Computed values

Compound  Case  Theory  Remark  Result
gaseous CHFI  name: fluoroiodomethyl radical  CCSD(T)//ωB97X-D3(BJ)  not checked against measurements  vertical ionization energy 8.54 eV; vertical electron affinity 0.43 eV; adiabatic electron affinity 1.58 eV; anion vertical detachment energy 2.64 eV
gaseous Sb(SiH3)  name: (silyl)antimony  ωB97M-V//ωB97X-D3(BJ)  not checked against measurements  vertical ionization energy 8.32 eV; adiabatic ionization energy 8.19 eV; vertical electron affinity 1.56 eV; adiabatic electron affinity 1.66 eV; anion vertical detachment energy 1.73 eV
gaseous SiMe3(NCO)  name: (isocyanato)trimethylsilane  r2SCAN-D4//ωB97X-D3(BJ)  not checked against measurements  vertical ionization energy 9.73 eV; adiabatic ionization energy 9.35 eV
gaseous TeCl(SH)  name: chloro(sulfanyl)tellurium  CCSD(T)//ωB97X-D3(BJ)  not checked against measurements  vertical ionization energy 8.79 eV; adiabatic ionization energy 8.60 eV; vertical electron affinity 0.53 eV; adiabatic electron affinity 1.97 eV; anion vertical detachment energy 3.46 eV